Computed values

r2SCAN run on ordered Sr₀.₇₅Ca₀.₂₅HfO₃ (space group No. 6) finished: bulk elastic modulus = 167 GPa
r2SCAN run on V₂HfO₇ (space group No. 205) finished: bulk elastic modulus = 79 GPa
r2SCAN run on Rh₃Ni₃Hf₂ (space group No. 47) finished: bulk elastic modulus = 212 GPa
r2SCAN+rVV10 run on Ga₂Ba₃N₄ (space group No. 52) finished: bulk elastic modulus = 84 GPa